DFT results

Compound	Symmetry	Case	Theory	Result
Mg2Ga2S5	P-3m1, no. 164	(0001) in-plane biaxial strain of +2%	rev-vdW-DF2	E_strained − E_unstrained 6.510 meV/atom; half-trace of the in-plane stress tensor (compression negative) 2.596 GPa
CoNi7	Fm-3m, no. 225	(001) in-plane biaxial strain of -1.5%	MACE-MPA-0 (machine-learned potential)	volume 10.8 Å3/atom